Calculated properties

When the (100) surface of InAl2As3 in I-4m2 (8.2 Å film) is calculated with LDA, the mean distance to the nearest neighbour is 2.459 Å, the distance between the film's outermost nuclei is 6.703 Å and the shortest distance between two atoms is 2.412 Å.